Simulation summary

LiZr3Ir4 in I4/mmm, 193Ir Mössbauer spectrum | r2SCAN | QS(Ir): 1.59 mm/s | Ir-site V$_{zz}$: 10.3 ×10²¹ V/m² | Ir-site field-gradient asymmetry parameter: 0.02
CsSnSe$_{3}$ in P-1, #2, P-for-Se substitution, site 2i at 0.19 0.62 0.61 | HSE06 | (0/1−) defect level above the top of the valence band: 1.44 eV | (0/1−) defect level below the bottom of the conduction band: 0.45 eV
Sr$_{4}$Ag in Fdd2, #43 | r2SCAN | worst-axis ρ$_{0λ}$: 44.5 ×10⁻¹⁶ Ω m² | spin polarization of the current: -16 %
BaAcCrO$_{4}$ in I4mm, #107 | r2SCAN + SOC | orbital moment μ$_{L}$ of Cr for spins parallel to the c axis: -0.021 μ_B
beta-Zn$_{2}$P$_{2}$O$_{7}$, Zn interstitial, in the growth that favours it most | r2SCAN with HSE06 band edges (remark: further charges may be stable) | defect formation energy E^f for a mid-gap Fermi level: 1.38 eV
Cd2OSe in I-42d, Cd on Se's site, in the growth that favours it most | r2SCAN with HSE06 band edges | formation energy (charge +1, Fermi level at VBM): -0.36 eV
NdEr3S6 in P21/m, interstitial Nd, in the growth that favours it most | r2SCAN with HSE06 band edges (remark: further charges may be stable) | formation energy (charge +3, Fermi level at VBM): -2.26 eV
TiGeO$_{4}$ in P2$_{1}$/c, #14, Sb-for-Ge substitution, in the growth that favours it most | r2SCAN with HSE06 band edges (remark: further charges may be stable) | defect formation energy E^f for a mid-gap Fermi level: -0.72 eV
CeAuSn in P63/mmc | r2SCAN | n(Ce 5d) per atom summed over filled states: 2.0 | Ce 5d-band center vs. E$_{F}$ (occupied states): -2.64 eV | n(Ce 4f) per atom summed over filled states: 1.2 | Ce 4f-band center vs. E$_{F}$ (occupied states): -0.71 eV | n(Au 5d) per atom summed over filled states: 9.6 | Au 5d-band center vs. E$_{F}$ (occupied states): -5.15 eV
Ta$_{3}$MnFe$_{8}$ in R3m, #160 | r2SCAN + SOC | orbital moment μ$_{L}$ of Mn for spins parallel to the c axis: -0.004 μ_B | local orbital moment on Mn for spin quantisation along the a axis: -0.006 μ_B
CaMn$_{2}$AsO$_{4}$ in C2, #5 | r2SCAN+U | maximum local spin magnetic moment μ$_{spin}$ within a sphere: 4.07 μ_B | total energy of the lowest non-AM ordering minus that of the lowest AM ordering: -17 meV per magnetic atom
Ca$_{2}$CoRh$_{2}$ in Immm, #71 | r2SCAN + SOC | local orbital moment on Rh for spin quantisation along the a axis: 0.053 μ_B | orbital moment μ$_{L}$ of Co for spins parallel to the c axis: 0.068 μ_B | orbital moment μ$_{L}$ of Rh for spins parallel to the c axis: 0.047 μ_B